Q: What does r²SCAN+rVV10 give for orthorhombic Ca2MnTe3 (space group Cmcm, no. 63)?
A: The convex hull distance ΔE_hull is 83 meV per atom, the cohesive energy Ec is 3.96 eV/atom, the ρ_calc is 4.69 g/cm3 and the formation energy with SOC is -1.382 eV/atom.

Q: What does r²SCAN+rVV10 give for tetragonal K2ThBr2Cl4 (space group I4/mmm, no. 139)?
A: The avg. Bader vol. (K) is 25.1 Å³, the avg. Bader vol. (Th) is 19.8 Å³, the avg. Bader vol. (Br) is 40.9 Å³ and the avg. Bader vol. (Cl) is 35.1 Å³.